Relaxed structures from a DFT study of O on F's site next to interstitial F in CaF2 (Fm-3m)

They can include metastable forms, forms that only their symmetry keeps from distorting, and reference structures, such as a clean host or a free molecule. Many lattices were held, and may come from another functional. Learned potentials proposed many of the starting structures, and made any amorphous part.

A supercell with the defect (24 Ca, 48 F and 1 O atoms), relaxed in r2SCAN:
73
Lattice="2.7193 5.4386 8.1578 -5.4386 -2.7193 8.1578 10.8771 -2.7193 2.7193" pbc="T T T"
Ca 2.734 0.003 2.73
F 9.509 -1.348 3.992
F -1.355 -1.362 4.089
F 1.351 -1.353 4.07
F 4.083 -1.352 4.076
F 6.786 -1.343 4.077
F 1.364 1.358 4.088
F 4.072 1.372 4.092
Ca 8.175 -2.719 5.413
Ca 0.007 -0.008 5.438
Ca 5.423 0.013 5.444
Ca 2.696 2.718 5.463
F -1.294 -1.357 6.812
F 1.391 -1.391 6.801
F 9.528 -1.372 6.766
F 4.101 -1.333 6.8
F 6.826 -1.336 6.766
F 1.354 1.29 6.811
F 4.072 1.363 6.809
F 6.791 1.364 6.789
Ca 5.496 -2.681 8.096
Ca 8.158 -0.003 8.147
Ca 0.017 -2.719 8.16
Ca -2.692 0.014 8.175
Ca 2.718 -0.018 8.161
Ca -0.016 2.691 8.177
Ca 5.454 2.704 8.162
Ca 2.782 5.373 8.197
O 4.226 -4.228 9.374
F 1.446 -4.066 9.524
F -4.079 -1.388 9.542
F -1.355 -1.353 9.533
F 4.067 -1.444 9.525
F 9.513 -1.355 9.512
F 1.342 -1.346 9.537
F 6.792 -1.335 9.494
F 4.071 1.317 9.521
F -1.372 1.369 9.546
F 1.354 1.356 9.533
F 6.796 1.363 9.496
F 9.489 1.361 9.494
F 4.119 4.04 9.545
F 1.385 4.076 9.545
F 6.837 4.083 9.519
F 6.95 -4.014 9.575
F 12.175 1.208 9.584
Ca 2.661 -2.662 10.927
Ca -0.025 0.024 10.897
Ca 5.439 -0.012 10.865
Ca 2.716 2.704 10.889
Ca 8.168 2.718 10.865
F 4.06 -1.35 12.236
F 6.792 -1.365 12.223
F 1.342 -1.342 12.244
F 1.344 1.363 12.248
F 4.073 1.358 12.235
F 6.798 1.356 12.168
F 9.525 1.369 12.221
F -1.385 1.386 12.265
Ca 5.438 -2.737 13.571
Ca 2.705 0.014 13.601
Ca 8.133 0.024 13.599
Ca 0.001 2.741 13.619
Ca 5.425 2.733 13.563
F 6.738 1.426 14.804
F 4.056 -1.388 14.925
F 6.764 -1.389 14.922
F 9.547 1.39 14.916
F -1.333 1.331 14.986
F 4.051 1.333 14.958
F 1.359 1.368 14.965
Ca 5.397 -0.059 16.257
F 7.796 0.358 16.675

A supercell with the defect (24 Ca, 48 F and 1 O atoms), relaxed in HSE06:
73
Lattice="2.7193 5.4386 8.1578 -5.4386 -2.7193 8.1578 10.8771 -2.7193 2.7193" pbc="T T T"
Ca 2.735 0.002 2.732
F 9.507 -1.349 3.988
F -1.357 -1.365 4.091
F 1.352 -1.354 4.071
F 4.08 -1.353 4.077
F 6.786 -1.341 4.077
F 1.365 1.355 4.09
F 4.073 1.373 4.091
Ca 8.175 -2.719 5.413
Ca 0.008 -0.009 5.439
Ca 5.422 0.015 5.443
Ca 2.697 2.718 5.462
F -1.288 -1.356 6.813
F 1.394 -1.395 6.801
F 9.53 -1.374 6.764
F 4.104 -1.331 6.8
F 6.825 -1.335 6.767
F 1.355 1.288 6.813
F 4.07 1.363 6.809
F 6.79 1.366 6.789
Ca 5.496 -2.675 8.097
Ca 8.158 -0.001 8.146
Ca 0.018 -2.718 8.16
Ca -2.691 0.015 8.176
Ca 2.717 -0.018 8.161
Ca -0.015 2.69 8.176
Ca 5.453 2.704 8.162
Ca 2.784 5.373 8.202
O 4.24 -4.242 9.361
F 1.448 -4.065 9.525
F -4.079 -1.388 9.546
F -1.357 -1.354 9.534
F 4.064 -1.449 9.524
F 9.512 -1.354 9.512
F 1.342 -1.343 9.538
F 6.792 -1.33 9.493
F 4.072 1.317 9.52
F -1.372 1.37 9.547
F 1.353 1.356 9.534
F 6.794 1.365 9.494
F 9.489 1.365 9.493
F 4.119 4.038 9.546
F 1.388 4.078 9.547
F 6.84 4.085 9.519
F 6.955 -4.012 9.579
F 12.172 1.201 9.581
Ca 2.66 -2.66 10.928
Ca -0.025 0.025 10.898
Ca 5.439 -0.01 10.865
Ca 2.716 2.703 10.89
Ca 8.168 2.718 10.865
F 6.79 -1.367 12.222
F 1.34 -1.34 12.245
F 4.06 -1.348 12.235
F 1.345 1.365 12.249
F 4.071 1.357 12.235
F 6.799 1.357 12.165
F 9.524 1.367 12.221
F -1.384 1.384 12.263
Ca 5.438 -2.737 13.571
Ca 2.703 0.016 13.601
Ca 8.133 0.023 13.599
Ca 0.001 2.741 13.62
Ca 5.425 2.731 13.563
F 6.733 1.421 14.8
F 4.053 -1.389 14.924
F 6.763 -1.39 14.919
F 9.545 1.394 14.918
F -1.332 1.332 14.99
F 4.049 1.333 14.959
F 1.356 1.367 14.966
Ca 5.393 -0.059 16.255
F 7.794 0.361 16.678

A supercell with the defect (24 Ca, 48 F and 1 O atoms), relaxed in PBEsol:
73
Lattice="2.7193 5.4386 8.1578 -5.4386 -2.7193 8.1578 10.8771 -2.7193 2.7193" pbc="T T T"
Ca 2.733 0.002 2.732
F 9.503 -1.346 3.982
F -1.358 -1.365 4.09
F 1.351 -1.352 4.071
F 4.079 -1.353 4.078
F 6.783 -1.341 4.08
F 1.364 1.356 4.09
F 4.073 1.373 4.092
Ca 8.174 -2.718 5.413
Ca 0.008 -0.009 5.438
Ca 5.42 0.014 5.447
Ca 2.695 2.716 5.463
F -1.287 -1.355 6.813
F 1.395 -1.396 6.802
F 9.53 -1.373 6.762
F 4.105 -1.332 6.803
F 6.826 -1.334 6.768
F 1.354 1.285 6.813
F 4.069 1.361 6.81
F 6.79 1.367 6.79
Ca 5.495 -2.678 8.099
Ca 8.158 -0.001 8.147
Ca 0.018 -2.717 8.161
Ca -2.692 0.014 8.175
Ca 2.716 -0.019 8.161
Ca -0.015 2.691 8.175
Ca 5.453 2.704 8.162
Ca 2.782 5.376 8.198
O 4.246 -4.247 9.355
F 1.455 -4.061 9.527
F 4.06 -1.455 9.527
F -4.082 -1.389 9.546
F -1.36 -1.353 9.534
F 9.511 -1.354 9.512
F 1.338 -1.339 9.541
F 6.79 -1.333 9.493
F 4.072 1.314 9.52
F -1.372 1.371 9.547
F 1.352 1.359 9.534
F 6.794 1.363 9.494
F 9.49 1.367 9.493
F 4.119 4.038 9.545
F 1.388 4.081 9.546
F 6.843 4.085 9.52
F 6.959 -4.016 9.579
F 12.174 1.198 9.579
Ca 2.651 -2.651 10.937
Ca -0.028 0.027 10.898
Ca 5.439 -0.011 10.865
Ca 2.716 2.705 10.89
Ca 8.169 2.718 10.865
F 6.789 -1.367 12.22
F 1.338 -1.339 12.248
F 4.059 -1.344 12.239
F 1.345 1.364 12.25
F 4.071 1.36 12.236
F 6.8 1.357 12.162
F 9.524 1.367 12.219
F -1.387 1.387 12.266
Ca 5.437 -2.737 13.571
Ca 2.705 0.018 13.605
Ca 8.132 0.025 13.596
Ca 0.003 2.742 13.621
Ca 5.425 2.732 13.563
F 6.735 1.421 14.796
F 4.053 -1.389 14.926
F 6.762 -1.391 14.917
F 9.547 1.395 14.916
F -1.331 1.33 14.99
F 4.05 1.333 14.961
F 1.358 1.369 14.967
Ca 5.397 -0.057 16.257
F 7.814 0.344 16.659

A supercell with the defect (24 Ca, 48 F and 1 O atoms), relaxed in RPBE:
73
Lattice="2.7193 5.4386 8.1578 -5.4386 -2.7193 8.1578 10.8771 -2.7193 2.7193" pbc="T T T"
Ca 2.735 0.003 2.732
F 9.506 -1.349 3.977
F -1.357 -1.365 4.091
F 1.35 -1.351 4.07
F 4.082 -1.353 4.077
F 6.786 -1.343 4.078
F 1.364 1.356 4.091
F 4.072 1.375 4.094
Ca 8.176 -2.718 5.41
Ca 0.007 -0.008 5.438
Ca 5.421 0.015 5.445
Ca 2.693 2.717 5.465
F -1.288 -1.354 6.815
F 1.394 -1.395 6.8
F 9.531 -1.374 6.76
F 4.103 -1.331 6.801
F 6.828 -1.332 6.764
F 1.353 1.286 6.815
F 4.068 1.362 6.811
F 6.79 1.367 6.789
Ca 5.496 -2.674 8.098
Ca 8.159 -0.002 8.146
Ca 0.019 -2.718 8.162
Ca -2.69 0.018 8.18
Ca 2.717 -0.02 8.162
Ca -0.018 2.689 8.179
Ca 5.455 2.702 8.164
Ca 2.783 5.374 8.202
O 4.238 -4.239 9.363
F 1.457 -4.064 9.525
F 4.064 -1.458 9.524
F -4.079 -1.388 9.547
F -1.357 -1.354 9.535
F 9.511 -1.354 9.511
F 1.341 -1.341 9.539
F 6.792 -1.331 9.494
F 4.072 1.313 9.52
F 1.352 1.357 9.535
F 6.795 1.362 9.494
F 9.488 1.365 9.494
F 4.122 4.036 9.549
F 1.387 4.078 9.547
F 6.844 4.085 9.52
F 6.957 -4.009 9.585
F 12.167 1.199 9.586
F -1.373 1.373 9.551
Ca 2.659 -2.659 10.928
Ca -0.027 0.026 10.901
Ca 5.438 -0.012 10.865
Ca 2.715 2.703 10.89
Ca 8.17 2.719 10.864
F 6.79 -1.365 12.221
F 1.34 -1.34 12.246
F 4.062 -1.347 12.235
F 4.071 1.356 12.235
F 6.798 1.359 12.162
F 9.522 1.367 12.22
F -1.387 1.386 12.266
F 1.343 1.366 12.251
Ca 5.436 -2.738 13.568
Ca 2.703 0.017 13.603
Ca 8.13 0.027 13.599
Ca 0.001 2.744 13.623
Ca 5.422 2.735 13.559
F 6.729 1.428 14.797
F 4.051 -1.391 14.922
F 6.759 -1.395 14.913
F 9.551 1.397 14.913
F -1.328 1.327 14.993
F 4.049 1.334 14.959
F 1.357 1.37 14.968
Ca 5.392 -0.058 16.256
F 7.818 0.339 16.654
